RuSbO₄ (P2₁/c) by r2SCAN -> electrons per atom (filled shells, Ru 4d) 6.2, band centre from the valence band top (filled shells, Ru 4d) -2.58 eV, electrons per atom (filled shells, Sb 5s) 0.8, band centre from the valence band top (filled shells, Sb 5s) -9.93 eV, electrons per atom (filled shells, Sb 5p) 1.1, band centre from the valence band top (filled shells, Sb 5p) -7.38 eV
KCoMnCl5 (C2/c) by HSE06 -> computed band gap 4.21 eV